First-principles data

At the ωB97M-V/C-PCM//B3LYP-D4 level, the aqueous oxidation of the Si-Ge bond of Si(OSiH3)2(GeH3)-GeH3 (a cluster model of SiGe under its native oxide) by HO2⁻ (3 further explicit waters, etchant at 1 mol/L, multistep oxidation) (remark: this method missed its lab check; rough, as its top isn't a saddle; ωB97M-V's barriers for Ge and SiGe are far above those from measured etch rates) shows a log₁₀(k_TST/s⁻¹) per bond (25 °C, [etchant] = 1 M) of 5.9.
According to RPBE, diffusion of the pair of substitutional As and a vacancy on Si sites along the (113) twin boundary in C54 TiSi2 (axes ordered a < b < c) (remark: not checked against measurements) has an activation energy for migration along [1-10] of 1.16 eV, a migration energy in the plane, orthogonal to [1-10] of 1.47 eV, a minimum migration barrier over directions, relative to the bulk value of 0.46 eV and a migration barrier in the easiest direction minus the bulk's, plus the segregation energy of -1.24 eV.
According to TASK on r²SCAN geometries, Mg-doped 4H-SiC (P6₃mc, 1.3×10²¹ cm⁻³, 2.78% of C sites substituted) (periodic array of neutral dopants, site beside 4 Si (quasi-cubic), at the undoped r2SCAN lattice, site symmetry 1, no spin-orbit coupling) (remark: not checked against measurements; another form is close in energy, and other methods may prefer it) has a computed mean energy of the third-lowest impurity band in the gap (above the valence band edge) of 3.15 eV, a computed bottom of the third-lowest impurity band in the gap (above the valence band edge) of 2.88 eV, a computed top of the third-lowest impurity band in the gap (above the valence band edge) of 3.44 eV, a filling of the third-lowest impurity band in the gap of 0.0 %, a share on Mg of the third-lowest impurity band in the gap of 5.0 % and a share on Mg's neighbors of the third-lowest impurity band in the gap of 40 %.
At the HSE06 on r²SCAN+rVV10 geometries level, a 4-layer GaS stack with AbbA BaaB AbbA BaaB stacking (atomic planes listed from the bottom, A/B/C for anions and a/b/c for cations) (remark: not checked against measurements) shows a proportion of the conduction-band-edge state localised in layer 1 from the bottom of 12 %, a proportion of the conduction-band-edge state localised in layer 2 from the bottom of 38 %, a proportion of the conduction-band-edge state localised in layer 3 from the bottom of 38 % and a proportion of the conduction-band-edge state localised in layer 4 from the bottom of 12 %.
According to PBE0-D3(BJ)//ωB97X-D3(BJ), the gas-phase dissociative electron attachment e⁻ + GeCl3(hfac) → GeCl2(hfac)⁻ (rearranged) + Cl (hfac: hexafluoroacetylacetonato) (remark: not checked against measurements) has a thermodynamic energy threshold E_thr at 0 K of -0.64 eV.
At the RPBE//rev-vdW-DF2 level, SiHI2 adsorbed at 2.9 CH2CHCH2 nm⁻² precoverage on the Ni-terminated δ-Ni2Si(100) surface (axes b<a<c) (slab cell with a surface area of 1.05 nm²) (remark: the same calculation in rev-vdW-DF2 missed its lab check on clean surfaces; the layer rearranges into a higher form than its reference, and a lower one may exist; an adsorbed state may be short-lived) shows an adsorption energy relative to that on the clean surface (positive = destabilized) of 1.76 eV.
According to LAK with a full core hole on r²SCAN geometries, an O atom (neighbours Zn at 1.90 Å (which has 4 O), Zn at 1.91 Å (4 O), Zn at 1.93 Å (4 O)) in amorphous Ga-Zn oxide (Ga:Zn = 1:1) (defect-free, quenched sample 6, 1 eV broadening, energy scale calibrated to ZnO's measured peak) (remark: such values missed their lab check; a learned potential made the glass) has an O K-edge XANES onset energy at σ = 0.25 Mb of 531.60 eV, an O K-edge XAS intensity-weighted average energy (IWAE, 528–548 eV) of 538.51 eV, a 1st peak energy in O K-XANES (of 5 peaks) of 533.6 eV, an energy of the 2nd of 5 maxima in the oxygen K-edge X-ray absorption spectrum of 537.0 eV, an O K-edge absorption peak energy (3rd of 5 peaks) of 539.8 eV and a position of the 4th of 5 absorption peaks at the O K edge of 542.9 eV.
At the DD-PBE0 on HSE06 geometries level, La on Zr's site next to Y on Hf's site in HfZrO4 [Pc] (polar orthorhombic phase, Hf and Zr in alternate (001) planes, charge -1, spin 1/2, about C1 symmetry, nucleus: Zr with 7 O at 2.03 to 2.31 Å, 2.13 Å from the atom with the most spin) (remark: this charge is never the stable one; the sign means little, as η is near 1) shows a quadrupolar coupling constant of ⁹¹Zr of 33.2 MHz.